DFT results

1. Sr2GaTaN4 (space group P4mm, tetragonal): PET-OMat-S (machine-learned potential) cell volume per atom 15 A^3/atom
2. WMoS3Se, sheet, -0.8% uniaxial strain in its plane, at right angles to a shortest lattice vector: DFT-LDA electron band mass 0.41 m0
3. Au6AsPO8 (space group P23, cubic), on the lattice of Ag6AsPO8: GGA-PBEsol (remark: doubtful) DOS near E_F (about ±0.4 eV) 0.350 states/eV per atom
4. SnPt3Se8 (space group C2/m, monoclinic), -1% biaxial strain in the (100) plane: GFN1-xTB (tight binding) calculated E_gap 0.0 eV
5. TiNbO4 (space group Cmmm): optB88-vdW DOS near E_F (about ±0.2 eV) 0.565 states/eV per atom
6. Al2InN3 (space group P-3m1), -2% biaxial strain in the (0001) plane: PBEsol+D3 electron band mass 0.37 m0
7. In4ClI3 (space group P3m1, trigonal): DFT-LDA cell volume per atom 32 A^3/atom
8. In4Se3S (space group P3m1, trigonal): PET-MAD-S 1.6+D3(BJ) (machine-learned potential) lowest q = 0 optical phonon frequency ν_opt (minus sign if imaginary) 18.85 cm^-1
9. Pb3ZrSn2O9 (space group Pmm2, orthorhombic), +1% biaxial strain in the (001) plane, other dimensions held: r2SCAN meta-GGA avg. NN distance r_NN 2.141 Å, shortest O–neighbor distance in the first coordination shell 1.977 Å, maximum first-shell bond length around oxygen 2.195 Å
10. Ti4CN (space group I-4m2), +1% biaxial strain in the (001) plane, other dimensions held: PET-MAD-S 1.6 (machine-learned potential) energy difference ΔE with respect to the unstrained lattice 3.627 meV/atom, average in-plane normal stress (+ tensile, − compressive) 4.383 GPa
11. NiAg (space group Cmmm, orthorhombic): GGA-PBEsol (remark: doubtful) DOS near E_F (about ±0.2 eV) 1.016 states/eV per atom, spin polarization P close to the Fermi level -34.30 %
12. TiVO4 (space group Pc, monoclinic), +2.25% shear strain between [001] and [010]: PET-OMat-S (machine-learned potential) energy difference ΔE with respect to the unstrained lattice 1.631 meV/atom, shear stress σ_s 3.063 GPa